First-principles data

| Formula | Case | Functional | Remark | Shortest bond length N-Si [Å] | Longest bond length N-Si [Å] | Bond length N-Zr (to the adsorbate) [Å] |
|---|---|---|---|---|---|---|
| bare β-Si3N4(0001) | surface N atom (bonded to 2 Si, and to Zr of the adsorbate; 0.2 Å below the adsorbate-free surface's top heavy atom; one of 3 alike) beside intact adsorbed Zr(NMe2)4, coverage 0.67 per nm² | r²SCAN+rVV10 | the surface is metastable, as it has a lower form; partly dissociated, with a bond stretched by over 18% | 1.69 | 1.74 | 2.36 |